| compound | space group | case | theory | remark | work function [eV] |
|---|---|---|---|---|---|
| (11$\bar{2}$0)-oriented hexagonal Zr$_4$GeC$_2$As surface | P$\bar{6}$m2, #187 | film thickness 5.0 Å | r²SCAN | - | 3.47 |
| CaYAuSn | F-43m | (110) surface, 10.3 Å film | LDA | - | 3.63 |
| Zr4AlAs | P4/mcc | (101) surface, 4.2 Å film | r2SCAN+SOC | - | 3.73 |
| (10$\bar{1}$0)-oriented hexagonal NiIn$_6$Bi$_2$ surface | P$\bar{6}$2m, #189 | film thickness 20.6 Å | PBEsol | - | 4.15 |
| Ti3Rh | Cmcm | (001) surface, 8.8 Å film | r²SCAN | - | 4.26 |
| (110)-oriented tetragonal Ir$_3$Pt surface | P4/mmm, #123 | film thickness 7.7 Å | PBEsol | - | 5.68 |
| (10$\bar{1}$1)-oriented trigonal RuRh surface | P$\bar{3}$m1, #164 | film thickness 9.0 Å | vdW-DF2 | - | 5.10 |
| (100)-oriented tetragonal Ca$_3$Pd$_2$ surface | P4/mbm, #127 | film thickness 15.4 Å | HISS | - | 3.01 |
| (100)-oriented tetragonal WMo$_2$O$_6$ surface | P4$_2$/mnm, #136 | film thickness 4.9 Å | PBEsol | - | 5.00 |
| (001)-oriented orthorhombic Pd$_2$Ge$_3$ surface | Pnma, #62 | film thickness 12.6 Å | r²SCAN | - | 4.60 |
| Nb3WSe8 | - | sheet | PBEsol | - | 5.45 |
| (110)-oriented cubic AgCuSn surface | F$\bar{4}$3m, #216 | film thickness 8.6 Å | optB86b-vdW | doubtful | 4.54 |